DFT results

We ran PBEsol on the F-decorated hcp Ru (10 -6 -4 1)/(8 -6 -2 -9) 70° asymmetric GB (lowest-energy decoration found, 3.97 solute atoms per nm²) (remark: not checked against measurements; the solute changed the boundary's structure; a lower structure may exist) and found that its average segregation energy per solute atom, referenced to the solute's most stable site in bulk Ru (negative = bound) is -3.55 eV.